Simulation summary

- wurtzite GaN in No. 186, Zn-Mg pair (Zn_{Ga}–Mg_{Ga}), lowest-energy configuration for each charge state: HSE06 (remark: not checked against measurements) lowest eigenvalue of the elastic dipole tensor in charge state 0 (positive for lattice expansion) 4.5 eV, middle principal value of the elastic dipole tensor Pij at q = 0 (positive = expands the crystal) 4.7 eV, P1 in the 0 charge state (elastic dipole principal values ordered P1 ≥ P2 ≥ P3, positive for dilatation of the crystal) 9.6 eV
- 2H-AlN, S-C pair (S_{N}–C_{N}), lowest-energy configuration for each charge state: DD-r2SCAN (remark: the pair may not be bound; not checked against measurements) minimum principal component of the elastic dipole tensor, charge state +2, Fermi level at the valence band maximum (positive for expansion) 4.7 eV, intermediate principal value of the elastic dipole tensor (positive = expansive) for charge state +2, Fermi level at the VBM 18.7 eV, maximum eigenvalue of the elastic dipole tensor Pij for q = +2 and EF = E_VBM (positive = expansive) 32.4 eV
- theta-Al2O3 in C2/m, Hf on Al's site next to N on O's site, in its lowest form at each charge: r²SCAN (remark: not checked against measurements) lowest eigenvalue of the elastic dipole tensor in charge state 0 (positive for lattice expansion) 13.9 eV, middle principal value of the elastic dipole tensor Pij at q = 0 (positive = expands the crystal) 16.8 eV, P1 in the 0 charge state (elastic dipole principal values ordered P1 ≥ P2 ≥ P3, positive for dilatation of the crystal) 17.9 eV
- HfO2 in No. 29, vacancy-Sc pair (Va_{O}–Sc_{Hf}), lowest-energy configuration for each charge state: r²SCAN (remark: not checked against measurements) minimum principal component of the elastic dipole tensor, charge state -1, Fermi level at the valence band maximum (positive for expansion) -4.1 eV, intermediate principal value of the elastic dipole tensor (positive = expansive) for charge state -1, Fermi level at the VBM -3.1 eV, maximum eigenvalue of the elastic dipole tensor Pij for q = -1 and EF = E_VBM (positive = expansive) 1.5 eV
- MgO in No. 225, Ti-Na pair (Ti_{Mg}–Na_{Mg}), lowest-energy configuration for each charge state: HSE06 (remark: the supercell may bias an open shell's anisotropy; not checked against measurements) minimum principal component of the elastic dipole tensor, charge state -1, Fermi level at the valence band maximum (positive for expansion) 8.5 eV, intermediate principal value of the elastic dipole tensor (positive = expansive) for charge state -1, Fermi level at the VBM 8.9 eV, maximum eigenvalue of the elastic dipole tensor Pij for q = -1 and EF = E_VBM (positive = expansive) 11.0 eV
- diamond cubic Si in No. 227, Te-Ga pair (Te_{Si}–Ga_{Si}), lowest-energy configuration for each charge state: DD-r2SCAN minimum principal component of the elastic dipole tensor, charge state +1, Fermi level at the valence band maximum (positive for expansion) 9.3 eV, intermediate principal value of the elastic dipole tensor (positive = expansive) for charge state +1, Fermi level at the VBM 9.9 eV, maximum eigenvalue of the elastic dipole tensor Pij for q = +1 and EF = E_VBM (positive = expansive) 9.9 eV
- 4H-SiC in P63mc, Ti on Si's site next to interstitial N, in its lowest form at each charge: r²SCAN (remark: not checked against measurements) lowest eigenvalue of the elastic dipole tensor in charge state 0 (positive for lattice expansion) 8.6 eV, middle principal value of the elastic dipole tensor Pij at q = 0 (positive = expands the crystal) 18.2 eV, P1 in the 0 charge state (elastic dipole principal values ordered P1 ≥ P2 ≥ P3, positive for dilatation of the crystal) 37.3 eV
- hexagonal La2O3 in P-3m1, Ge on La's site next to Ge on La's site, in its lowest form at each charge: HSE06 (remark: not checked against measurements) lowest eigenvalue of the elastic dipole tensor in charge state 0 (positive for lattice expansion) -15.2 eV, middle principal value of the elastic dipole tensor Pij at q = 0 (positive = expands the crystal) -10.0 eV, P1 in the 0 charge state (elastic dipole principal values ordered P1 ≥ P2 ≥ P3, positive for dilatation of the crystal) 3.5 eV
- rutile GeO2, vacancy-Si pair (Va_{O}–Si_{Ge}), lowest-energy configuration for each charge state: HSE06 (remark: not checked against measurements) lowest eigenvalue of the elastic dipole tensor in charge state 0 (positive for lattice expansion) -16.6 eV, middle principal value of the elastic dipole tensor Pij at q = 0 (positive = expands the crystal) -1.4 eV, P1 in the 0 charge state (elastic dipole principal values ordered P1 ≥ P2 ≥ P3, positive for dilatation of the crystal) 4.4 eV
- baddeleyite (ZrO2), Ge-Ge pair (Ge_{Zr}–Ge_{Zr}), lowest-energy configuration for each charge state: r²SCAN (remark: not checked against measurements) minimum principal component of the elastic dipole tensor, charge state -2, Fermi level at the valence band maximum (positive for expansion) -6.1 eV, intermediate principal value of the elastic dipole tensor (positive = expansive) for charge state -2, Fermi level at the VBM 6.4 eV, maximum eigenvalue of the elastic dipole tensor Pij for q = -2 and EF = E_VBM (positive = expansive) 11.9 eV
- Si2N2O in No. 36, H-N pair (H_{i}–N_{O}), lowest-energy configuration for each charge state: r²SCAN (remark: not checked against measurements) lowest eigenvalue of the elastic dipole tensor in charge state 0 (positive for lattice expansion) -1.5 eV, middle principal value of the elastic dipole tensor Pij at q = 0 (positive = expands the crystal) 0.6 eV, P1 in the 0 charge state (elastic dipole principal values ordered P1 ≥ P2 ≥ P3, positive for dilatation of the crystal) 3.6 eV
- ZrSiO4 in No. 141, vacancy-F pair (Va_{O}–F_{O}), lowest-energy configuration for each charge state: r²SCAN (remark: not checked against measurements) minimum principal component of the elastic dipole tensor, charge state -1, Fermi level at the valence band maximum (positive for expansion) -3.5 eV, intermediate principal value of the elastic dipole tensor (positive = expansive) for charge state -1, Fermi level at the VBM -1.7 eV, maximum eigenvalue of the elastic dipole tensor Pij for q = -1 and EF = E_VBM (positive = expansive) 4.8 eV
- cubic Y2O3, Ti in an interstitial position (Ti_{i}), lowest-energy structure on the migration pathway: PBEsol (remark: the supercell may bias an open shell's anisotropy; not checked against measurements) minimum principal component of the elastic dipole tensor, charge state +2, Fermi level at the valence band maximum (positive for expansion) 6.3 eV, intermediate principal value of the elastic dipole tensor (positive = expansive) for charge state +2, Fermi level at the VBM 6.3 eV, maximum eigenvalue of the elastic dipole tensor Pij for q = +2 and EF = E_VBM (positive = expansive) 12.6 eV
- bixbyite In2O3 in Ia-3, Ga on In's site next to interstitial O, in its lowest form at each charge: HSE06 (remark: not checked against measurements) minimum principal component of the elastic dipole tensor, charge state +2, Fermi level at the valence band maximum (positive for expansion) 2.1 eV, intermediate principal value of the elastic dipole tensor (positive = expansive) for charge state +2, Fermi level at the VBM 5.2 eV, maximum eigenvalue of the elastic dipole tensor Pij for q = +2 and EF = E_VBM (positive = expansive) 14.4 eV
- hafnon (HfSiO4), N in an interstitial position (N_{i}), lowest-energy structure on the migration pathway: r²SCAN (remark: not checked against measurements) minimum principal component of the elastic dipole tensor, charge state +3, Fermi level at the valence band maximum (positive for expansion) 1.8 eV, intermediate principal value of the elastic dipole tensor (positive = expansive) for charge state +3, Fermi level at the VBM 14.3 eV, maximum eigenvalue of the elastic dipole tensor Pij for q = +3 and EF = E_VBM (positive = expansive) 20.4 eV
- wurtzite ZnO in No. 186, Sc substituting for Zn (Sc_{Zn}), lowest-energy configuration for each charge state: HSE06 (remark: not checked against measurements) minimum principal component of the elastic dipole tensor, charge state +1, Fermi level at the valence band maximum (positive for expansion) 3.7 eV, intermediate principal value of the elastic dipole tensor (positive = expansive) for charge state +1, Fermi level at the VBM 6.2 eV, maximum eigenvalue of the elastic dipole tensor Pij for q = +1 and EF = E_VBM (positive = expansive) 6.2 eV